Calculated properties

SevenNet-l3i5 (machine-learned potential) run on InGaAl2Sb4 [R3m] finished: E_form = -0.1 eV per atom
HSE run on Ni6Cu2Zn [Fmmm] (remark: doubtful: the cell isn't fully relaxed) finished: E_form = 0.0 eV per atom
GGA-PBEsol run on SrCu2S2 [I4/mmm] finished: E_form = -1.0 eV per atom
HSE run on SrCa3MgIn3 [R-3m], R-3m order with 50% unlike pairs (remark: doubtful: it includes the strain energy of another functional's geometry) finished: E_form = -0.4 eV per atom
LDA run on YMn2O6 [P-31m] (remark: doubtful: it includes the strain energy of another functional's geometry) finished: E_form = -2.5 eV per atom
PBEsol+D3(BJ) run on CsHg2InTe4 [I222] (remark: doubtful: it relaxed to a cell whose proportions differ from the given one's by over 8%) finished: E_form = -0.3 eV per atom
N12 run on Ni5SnS2 [I4/mmm] (remark: doubtful: it includes the strain energy of another functional's geometry) finished: E_form = -0.4 eV per atom
mBEEF run on La6IrO12 [R-3] (remark: doubtful: it includes the strain energy of another functional's geometry) finished: E_form = -3.2 eV per atom
TM run on Ti5Te4 [I4/m] (remark: doubtful: it includes the strain energy of another functional's geometry) finished: E_form = -0.3 eV per atom
GGA-PBEsol run on V5Ge [P-62m] finished: E_form = 0.0 eV per atom
vdW-DF run on BaCuMnTe3 [P2_1/m] (remark: doubtful: it includes the strain energy of another functional's geometry) finished: E_form = -0.6 eV per atom
PET-MAD-S 1.6 (machine-learned potential) run on ZrAgAl [P-62m] finished: E_form = -0.3 eV per atom
HSE run on Ga4AlAs3Sb2 [Imm2] finished: E_form = -0.4 eV per atom
r²SCAN run on Ti6Co4Si3Ge3 [Amm2] finished: E_form = -0.6 eV per atom
PET-OMat-S (machine-learned potential) run on Ag5Sn [R32] finished: E_form = 0.0 eV per atom
GGA-PBEsol run on V2Cu5Pd [P-4m2] finished: E_form = 0.1 eV per atom